Computed values

Within PBEsol on r2SCAN+rVV10 geometries, a short-circuited Pt(111)/Hf0.5Zr0.5O2(111)/Pt(111) capacitor with the film in the ferroelectric Pca2_1 phase (6 cation planes thick, ordered alloy, fcc Pt strained to fit the film, abrupt single-domain model, polarization counted from cubic fluorite, with Y in place of all the outermost cations and 1/2 O removed for each outermost cation at its top interface) (remark: not checked against measurements; an electrode reconstructed; such voltages were far off in lab checks, mostly with the wrong sign) is found to have a built-in voltage (ΦBn,top − ΦBn,bottom)/q at D = 0 of 0.70 V. Within PBEsol on r2SCAN+rVV10 geometries, a short-circuited metal-insulator-metal stack (metal: Pt(111), insulator: wurtzite Al0.67Sc0.33N(0001)) (8 cation planes thick, ordered alloy with zigzag chains of the rarer cation, fcc Pt strained to fit the film, abrupt single-domain model, with 1 N removed and 1 O added for each outermost cation at its top interface) (remark: not checked against measurements; a band edge is near the Fermi level in r2SCAN+rVV10, so carriers may spill into the film; such voltages were far off in lab checks, mostly with the wrong sign) is found to have a built-in voltage (ΦBn,top − ΦBn,bottom)/q at D = 0 of -0.98 V. a shorted capacitor of polar (Pca21) Hf0.5Zr0.5O2 (001) between W(110) electrodes (8 cation planes thick, ordered alloy, bcc W strained to fit the film, abrupt single-domain model, polarization counted from cubic fluorite, with Mo in place of all the outermost cations and 1 O added for each outermost cation at its top interface) was studied in LDA on r2SCAN+rVV10 geometries (remark: not checked against measurements; sensitive to spin; such voltages were far off in lab checks, mostly with the wrong sign), where its built-in voltage (ΦBn,top − ΦBn,bottom)/q at D = 0 equals 0.36 V. Within TASK on r2SCAN+rVV10 geometries, a shorted capacitor of polar (Pca21) Hf0.5Zr0.5O2 (001) between Ta-ended TaN(111) electrodes (8 cation planes thick, ordered alloy, rock-salt TaN strained to fit the film, abrupt single-domain model, polarization counted from cubic fluorite, with 1 O added for each outermost cation at its top interface) (remark: not checked against measurements; an electrode reconstructed; such voltages were far off in lab checks, mostly with the wrong sign) is found to have a built-in voltage (ΦBn,top − ΦBn,bottom)/q at D = 0 of -0.70 V.